First-principles data

1. Sc2NO (space group C2/c), (010) surface, 12.5 Å film: HSE06 computed bandgap energy 0.00 eV
2. Pb2Ge5Se5Te2 (space group Imm2): vdW-DF-C09 computed bandgap energy 0.23 eV
3. TaSe2 (tantalum selenide) (space group R-3m), 2D slab, 4L: HSEsol computed bandgap energy 0.00 eV [measured: bulk TaSe2 (2H, P63/mmc): band gap = 0 eV (a metal, no gap)]
4. intermetallic Fe2Co2PtNi (space group P-3m1), (10-10) slab, slab thickness = 7.0 Å: HSEsol computed bandgap energy 0.00 eV
5. ZrCoBC (space group P4/nmm), (100) surface, 10.1 Å film: HSE06 computed bandgap energy 0.00 eV
6. Zr4In2N (zirconium indium nitride) (space group I41/amd), (101) slab, slab thickness = 8.7 Å: HSE06 computed bandgap energy 0.00 eV
7. intermetallic Co5Ga6 (space group Immm), (001) slab, slab thickness = 6.0 Å: SOGGA computed bandgap energy 0.00 eV
8. ScAgCrWO8 (space group I-4m2): PBEsol (remark: doubtful: the gap is so narrow that the bands may be crossed or inverted) computed bandgap energy 0.14 eV
9. Pt2Cu, (0001) film, about 13 Å thick: HSE12s computed bandgap energy 0.00 eV
10. SnSiGe2Se8 (space group C2): HSE06 computed bandgap energy 2.59 eV
11. Cr4AlTe8 (chromium aluminum telluride) (space group F-43m): HSE06 computed bandgap energy 0.00 eV
12. intermetallic MnNiSn (space group P63/mmc): PBEsol computed bandgap energy 0.00 eV
13. Ca2Mg3La (space group P4/mmm), (110) surface, 11.0 Å film: HSE12s computed bandgap energy 0.00 eV
14. MgCd2Te2Se (space group P1): r²SCAN0 computed bandgap energy 2.92 eV
15. Hf2MoRu (space group P4/mmm): HSE06 computed bandgap energy 0.00 eV
16. Fr3K2AgSb2 (francium potassium silver antimonide) (space group R-3m): CAM-B3LYP computed bandgap energy 3.53 eV
17. Sc4AsSe3 (space group I4/mmm): vdW-DF2 computed bandgap energy 0.00 eV
18. YSc2S3 (space group P-3m1): HSEsol+SOC computed bandgap energy 0.00 eV
19. SrMg2As2 (strontium magnesium arsenide) (space group P-3m1), (10-11) slab, slab thickness = 10.1 Å: HISS computed bandgap energy 2.40 eV
20. BeZnTe2 (space group Pmc21), (010) surface, 7.1 Å film: r²SCAN+rVV10 computed bandgap energy 2.38 eV
21. Al2ZrO5 (space group Cmcm): PBEsol computed bandgap energy 4.77 eV
22. intermetallic LaYPd2In4 (space group Amm2): HSE06 computed bandgap energy 0.00 eV
23. ordered ReS0.5SeTe0.5 (space group P-1), 2D slab, 2L: HSE06+D3 computed bandgap energy 1.66 eV
24. ordered In0.2Al0.8P0.2Sb0.8 (space group I-4), (100) slab, slab thickness = 19.2 Å: HSE06 computed bandgap energy 1.14 eV